DFT results

| compound | system | functional | remark | result |
|---|---|---|---|---|
| *CH₃CC → *CH₂CC + *H on Al₃Ta(110) (Al-terminated) | - | optB88-vdW//rev-vdW-DF2 | not checked against measurements | reaction energy with each species adsorbed separately 0.54 eV |
| HfO₂(1̄11) (monoclinic, fluorinated surface, 18.3 F/nm²) | reaction Hf* + 4 F* + 3 HNMe2(g) → Hf vacancy + HfF(NMe2)3(g) + 3 HF(g) at a top Hf atom (originally bonded to already come out onto the surface, 6.3 Å from its site, and has 6 F), on a reconstructed surface, cell area 1.31 nm² | r2SCAN+rVV10 | this method missed its lab check on which materials etch; the surface has many rebuilt forms, and lower ones may exist; the surface is metastable, as it has a lower form | energy change of the overall reaction per etched atom 6.30 eV |